crystal & symmetry & functional & ΔEf [eV/atom] \\
\hline
trigonal BaMg₂Sb₂ & #164 & DFT-r2SCAN & -0.97 \\